With r²SCAN+rVV10 with HSE06 band edges, we obtain for CaCrO4(100) with a LaOF(101) overlayer a valence band offset E_v(LaOF) − E_v(CaCrO4) of 1.50 eV and a conduction band offset E_c(LaOF) − E_c(CaCrO4) of 4.33 eV.
With r²SCAN+rVV10, we obtain for TaS2(0001) on a BaPdS2(010) substrate (remark: this method failed a lab check: work of separation) a work of separation per unit area of 0.679 J m-2.
With r²SCAN+rVV10, we obtain for NaInS2(10-11) on an InSe(0001) [P-6m2] substrate a work of separation per unit area of 0.247 J m-2, a shortest interatomic distance across the interface of 2.87 Å and an interface dipole potential of -0.302 eV.
With r²SCAN+rVV10, we obtain for TaSe3(001) on a Lu2O3(100) substrate a shortest interatomic distance across the interface of 1.84 Å and an interface dipole potential of 1.23 eV.
With r²SCAN+rVV10, we obtain for NdS(100) on a Ru(0001) substrate a work of separation per unit area of 2.21 J m-2, a shortest interatomic distance across the interface of 2.79 Å and a work function difference (NdS minus Ru) of -2.70 eV.
With r²SCAN+rVV10 with HSE06 band edges, we obtain for a Ti2AlC(0001) contact on cubic HfO2(111) (remark: this method failed a lab check: a barrier's change between two metals on one substrate) a Schottky barrier height for electrons of 1.14 eV and a Schottky barrier height for holes of 4.30 eV.
Calculations on P63/mmc Ti2AlN(0001) on Cmc21 WP2(010), fit 2 with r²SCAN+rVV10 yield a work of separation per unit area of 3.69 J m-2, a shortest interatomic distance across the interface of 2.29 Å and a work function difference (Ti2AlN minus WP2) of -0.149 eV.
With r²SCAN+rVV10, we obtain for P63/mmc Sr(0001) on P-3m1 Li2CeN2(0001) a shortest interatomic distance across the interface of 3.36 Å and an interface dipole potential of 1.03 eV.